Crystal; Symmetry; Case; Theory; Result; experiment
tetragonal Hf3TaRu4; P4/mmm; -; r²SCAN; "hyperbolic bandwidth 0.00 eV; chroma C* 1; color coordinate L* 75.5; a* (CIE 1976 L*a*b*) 0.00; CIE b* -1; lowest plasma energy Ep over electric-field directions 3.29 eV"; -
monoclinic Ca5ZnO6; C2/m; -; DD-r²SCANH with spin-orbit coupling; theoretical band gap 6.45 eV; -
ScIn2S4; Imma; -; r²SCAN; E_f -1.18 eV atom⁻¹; -
ordered chalcopyrite zinc tin phosphide; -; -; r²SCAN's bands fitted to HSE06's (with spin-orbit coupling); E_CBM − E_VBM of the bands used (HSE06+SOC) 1.67 eV; -
wurtzite cadmium oxide; P63mc; -; r²SCAN; "calculated density 6.57 g cm⁻³; energy above the lowest-energy combination of other phases 76 meV atom⁻¹; atomization energy per atom 3.12 eV atom⁻¹"; CdO (Fm-3m): density = 8.15 g/cm³ (293 K, crystalline), cohesive energy = 148 kcal/mol, or 3.21 eV per atom (six-coordinate structure)
orthorhombic tungsten phosphide; -; -; r²SCAN; "hyperbolic bandwidth 0.00 eV; chroma C* 5; color coordinate L* 77.7; a* (CIE 1976 L*a*b*) 1; CIE b* 4; lowest plasma energy Ep over electric-field directions 2.77 eV"; -
orthorhombic TlVS2; Amm2; -; r²SCAN; "maximum on-site magnetic moment 0.98 Bohr magnetons; magnetisation μ0M 0.00 T; absolute spin polarisation at the Fermi level 0.00 %; energetic preference for ferromagnetism over the lowest-lying alternative ordering -53 meV per magnetic atom"; -
La4GeSe3; I4/mmm; -; r²SCAN; E_f -2.02 eV atom⁻¹; -
monoclinic Y6CN2; C2/m; -; isotropic Eliashberg theory in r²SCAN; superconducting critical temperature Tc (isotropic Migdal–Eliashberg, r2SCAN) 0.0 K; -
orthorhombic ZnAlAsSe; Pmm2; -; HSE06; E_f -0.70 eV atom⁻¹; -
wurtzite-derived Mg2SbN3; Cmc21; temperature: 300, mass of: Sb, mass: 50.9; Boltzmann equation in r²SCAN, with Sb's mass set to 50.9; "off-diagonal share of the phonon thermal conductivity at 300 K from r2SCAN Boltzmann transport with one atomic species assigned a different mass 0.49 %; four-phonon scattering fraction for heat-carrying modes at 300 K from the Boltzmann transport equation with r2SCAN and an altered atomic mass for one element 2.7 %; κ-weighted median phonon MFP at 300 K with mass substitution on one element (Boltzmann transport, r2SCAN meta-GGA) 155.1 nm; a-axis lattice thermal conductivity κ_lat at 300 K with mass substitution on one element (r2SCAN, phonon BTE) 49.41 W m-1 K-1; b-axis lattice thermal conductivity at 300 K (BTE, r2SCAN) with the atomic mass of one element changed 52.97 W m-1 K-1; phonon thermal conductivity in the c direction at 300 K from the BTE with r2SCAN force constants and one element assigned a different mass 64.06 W m-1 K-1"; -
tetragonal Nb2S; P4/nmm; -; r²SCAN; volume per atom 17.6 Å³/atom; -
Hf3O; R-3c; (10-10) surface; r²SCAN; E_surf 2.13 J/m^2; -
Ag2ZnSiS4; Pc; -; ensemble Monte Carlo (on r²SCAN's valleys corrected by HSE06); "average electron transit velocity for the first 50 nm traveled in a 100 kV/cm field 2.12 10⁷ cm/s; electron drift velocity at 100 kV/cm 1.44 10⁷ cm/s"; -
rhombohedral CaNi(CO3)2; R-3; -; Meep, on r²SCAN+U with the gap of HSE06; "polarization extinction ratio (PER) of the wire grid at 193 nm 3.9 dB; WGP transmittance at 193 nm 75 %"; -
rhombohedral sodium orthotellurate; R-3; -; r²SCAN; bulk modulus B0 46 GPa; -